Computed values

MgZn$_{3}$Ge$_{2}$O$_{8}$ (No. 8); PBEsol (remark: doubtful: the cell and its end members may not have kept one structure); ΔH$_{mix}$ relative to Mg$_{2}$GeO$_{4}$ (Cmc21) and Zn$_{2}$GeO$_{4}$ (Cmc21): 2.253 meV per atom